Q: What does MACE-MPA-0 (machine-learned potential) give for Fe2P-type Pt₂Ge?
A: The elastic stiffness coefficient c44 is 41.77 GPa, the Poisson's ratio (Voigt–Reuss–Hill average) is 0.431, the aggregate compressional wave velocity VP is 3.762 km/s, the speed of sound (shear waves, polycrystal) is 1.306 km/s and the Debye temperature derived from elastic moduli is 176.5 K.

Q: What does SevenNet-l3i5 (machine-learned potential) give for Mg₂AlVO₆ in R3, rhombohedral?
A: The elastic stiffness coefficient c44 is 59.72 GPa, the Poisson's ratio (Voigt–Reuss–Hill average) is 0.299, the aggregate compressional wave velocity VP is 8.219 km/s, the speed of sound (shear waves, polycrystal) is 4.401 km/s and the Debye temperature derived from elastic moduli is 678.5 K.

Task: estimate the HSE06 result for MgTi₄Ag₂Zn in R3̄m, rhombohedral (remark: doubtful).
Answer: elastic stiffness coefficient c44 26.70 GPa, Poisson's ratio (Voigt–Reuss–Hill average) 0.336, aggregate compressional wave velocity VP 4.920 km/s, speed of sound (shear waves, polycrystal) 2.447 km/s and Debye temperature derived from elastic moduli 315.0 K

Q: What does PET-OMat-S (machine-learned potential) give for Ta₅Mn₄Co in P4/mmm, tetragonal?
A: The elastic stiffness coefficient c44 is 80.33 GPa, the Poisson's ratio (Voigt–Reuss–Hill average) is 0.317, the aggregate compressional wave velocity VP is 5.038 km/s, the speed of sound (shear waves, polycrystal) is 2.608 km/s and the Debye temperature derived from elastic moduli is 357.5 K.

Task: estimate the MACE-MPA-0 (machine-learned potential) result for K₃RhO₄ in I4/mmm, tetragonal.
Answer: elastic stiffness coefficient c44 8.22 GPa, Poisson's ratio (Voigt–Reuss–Hill average) 0.302, aggregate compressional wave velocity VP 4.215 km/s, speed of sound (shear waves, polycrystal) 2.245 km/s and Debye temperature derived from elastic moduli 282.4 K

Task: estimate the SevenNet-0 (machine-learned potential) result for AgAu₂InSn₂ in P4̄m2, tetragonal.
Answer: elastic stiffness coefficient c44 0.92 GPa and Poisson's ratio (Voigt–Reuss–Hill average) 0.478

Q: What does PET-OMat-S (machine-learned potential) give for Hf3PdCoAuAl3 in P-6?
A: The elastic stiffness coefficient c44 is 84.74 GPa, the Poisson's ratio (Voigt–Reuss–Hill average) is 0.320, the aggregate compressional wave velocity VP is 4.434 km/s, the speed of sound (shear waves, polycrystal) is 2.282 km/s and the Debye temperature derived from elastic moduli is 294.6 K.

Task: estimate the PET-OMAD-S (machine-learned potential) result for PbCdSnS₃ in P3m1, trigonal.
Answer: elastic stiffness coefficient c44 33.59 GPa, Poisson's ratio (Voigt–Reuss–Hill average) 0.318, aggregate compressional wave velocity VP 3.880 km/s, speed of sound (shear waves, polycrystal) 2.003 km/s and Debye temperature derived from elastic moduli 235.2 K

Task: estimate the MACE-MPA-0 (machine-learned potential) result for MnCrAl₆ in P4/mmm, tetragonal.
Answer: elastic stiffness coefficient c44 83.16 GPa, Poisson's ratio (Voigt–Reuss–Hill average) 0.222, aggregate compressional wave velocity VP 6.987 km/s, speed of sound (shear waves, polycrystal) 4.178 km/s and Debye temperature derived from elastic moduli 571.6 K

Task: estimate the MACE-MPA-0 (machine-learned potential) result for Pb₃CGe₂ in P4̄m2, tetragonal.
Answer: elastic stiffness coefficient c44 21.96 GPa, Poisson's ratio (Voigt–Reuss–Hill average) 0.339, aggregate compressional wave velocity VP 2.899 km/s, speed of sound (shear waves, polycrystal) 1.431 km/s and Debye temperature derived from elastic moduli 159.4 K

Q: What does PET-OMat-S (machine-learned potential) give for CoPd₂CuSn₄ in P3m1, trigonal?
A: The elastic stiffness coefficient c44 is 53.75 GPa, the Poisson's ratio (Voigt–Reuss–Hill average) is 0.368, the aggregate compressional wave velocity VP is 3.961 km/s, the speed of sound (shear waves, polycrystal) is 1.811 km/s and the Debye temperature derived from elastic moduli is 226.1 K.

Q: What does MACE-MPA-0 (machine-learned potential) give for Sc₂Ni₉Ga in P4/mmm, tetragonal?
A: The elastic stiffness coefficient c44 is 94.82 GPa, the Poisson's ratio (Voigt–Reuss–Hill average) is 0.302, the aggregate compressional wave velocity VP is 5.723 km/s, the speed of sound (shear waves, polycrystal) is 3.050 km/s and the Debye temperature derived from elastic moduli is 438.7 K.

Task: estimate the MACE-MPA-0 (machine-learned potential) result for Fe₂GaSi in P4/mmm, tetragonal.
Answer: elastic stiffness coefficient c44 121.2 GPa, Poisson's ratio (Voigt–Reuss–Hill average) 0.282, aggregate compressional wave velocity VP 6.411 km/s, speed of sound (shear waves, polycrystal) 3.530 km/s and Debye temperature derived from elastic moduli 523.9 K

Task: estimate the PET-OMat-S (machine-learned potential) result for YMnRh2 in P4/mmm.
Answer: elastic stiffness coefficient c44 63.76 GPa, Poisson's ratio (Voigt–Reuss–Hill average) 0.306, aggregate compressional wave velocity VP 4.737 km/s, speed of sound (shear waves, polycrystal) 2.503 km/s and Debye temperature derived from elastic moduli 323.7 K

Task: estimate the PET-OMat-S (machine-learned potential) result for Hf₂VGe₂ in P4/mbm, tetragonal.
Answer: elastic stiffness coefficient c44 111.4 GPa, Poisson's ratio (Voigt–Reuss–Hill average) 0.253, aggregate compressional wave velocity VP 4.968 km/s, speed of sound (shear waves, polycrystal) 2.857 km/s and Debye temperature derived from elastic moduli 364.3 K

Task: estimate the SevenNet-0 (machine-learned potential) result for Sr₂Cu₂BiSb in P4̄m2, tetragonal (with the lattice vectors of Ca₂Cu₂BiSb).
Answer: elastic stiffness coefficient c44 8.86 GPa, Poisson's ratio (Voigt–Reuss–Hill average) 0.381, aggregate compressional wave velocity VP 3.568 km/s, speed of sound (shear waves, polycrystal) 1.566 km/s and Debye temperature derived from elastic moduli 181.6 K

Task: estimate the r2SCAN result for ordered Cd₀.₂Hg₀.₈S in I4̄, tetragonal.
Answer: elastic stiffness coefficient c44 23.17 GPa, Poisson's ratio (Voigt–Reuss–Hill average) 0.382, aggregate compressional wave velocity VP 3.395 km/s, speed of sound (shear waves, polycrystal) 1.484 km/s and Debye temperature derived from elastic moduli 168.4 K

Task: estimate the EAM (force field) result for Ta3Cu2 in I4/mmm.
Answer: elastic stiffness coefficient c44 66.85 GPa, Poisson's ratio (Voigt–Reuss–Hill average) 0.349, aggregate compressional wave velocity VP 3.610 km/s, speed of sound (shear waves, polycrystal) 1.739 km/s and Debye temperature derived from elastic moduli 232.1 K

Task: estimate the r2SCAN+rVV10 result for VPt₂SSe₅ in P3m1, trigonal.
Answer: elastic stiffness coefficient c44 13.67 GPa and largest atomic spin magnetic moment 1.616 Bohr magnetons

Task: estimate the MEAM (force field) result for hexagonal close-packed nickel.
Answer: elastic stiffness coefficient c44 75.13 GPa, Poisson's ratio (Voigt–Reuss–Hill average) 0.283, aggregate compressional wave velocity VP 5.930 km/s, speed of sound (shear waves, polycrystal) 3.260 km/s and Debye temperature derived from elastic moduli 487.4 K
In experiments on Ni (Fm-3m), the Poisson's ratio is 0.3 (annealed), the transverse speed of sound is 3078 m/s, or 3.078 km/s (293 K, unmagnetized, hard) and the Debye temperature is 472 K (resistivity). In experiments on Ni (phase not stated), the longitudinal speed of sound is 6.04 km/s (bulk (plate) velocity).

Task: estimate the PET-MAD-S 1.6 (machine-learned potential) result for ScRhIn5 in P4/mmm.
Answer: elastic stiffness coefficient c44 25.48 GPa, Poisson's ratio (Voigt–Reuss–Hill average) 0.324, aggregate compressional wave velocity VP 3.728 km/s, speed of sound (shear waves, polycrystal) 1.901 km/s and Debye temperature derived from elastic moduli 226.9 K

Task: estimate the MACE-MPA-0 (machine-learned potential) result for Fe₆C₃N₂ in R3̄m, rhombohedral (with the lattice vectors of Al₆C₃N₂).
Answer: elastic stiffness coefficient c44 29.66 GPa, Poisson's ratio (Voigt–Reuss–Hill average) 0.426, aggregate compressional wave velocity VP 4.636 km/s, speed of sound (shear waves, polycrystal) 1.666 km/s and Debye temperature derived from elastic moduli 249.3 K

Q: What does r2SCAN give for LiNbIrTl in F4̄3m, cubic (with the lattice vectors of LiNbIrAl)?
A: The elastic stiffness coefficient c44 is 121.5 GPa, the Poisson's ratio (Voigt–Reuss–Hill average) is 0.361, the aggregate compressional wave velocity VP is 5.164 km/s, the speed of sound (shear waves, polycrystal) is 2.408 km/s and the Debye temperature derived from elastic moduli is 331.2 K.

Q: What does PET-OMat-S (machine-learned potential) give for W2MnPd9 in P4/mmm?
A: The elastic stiffness coefficient c44 is 96.88 GPa, the Poisson's ratio (Voigt–Reuss–Hill average) is 0.310, the aggregate compressional wave velocity VP is 4.817 km/s, the speed of sound (shear waves, polycrystal) is 2.527 km/s and the Debye temperature derived from elastic moduli is 339.3 K.